Simulation summary

- Au4CuAgSn6 (P3m1): DFT (LDA) (remark: doubtful: it includes the strain energy of another functional's geometry) mixing energy relative to Au2CuSn3 and Au2AgSn3 in the P-6m2 structure 0.746 meV/atom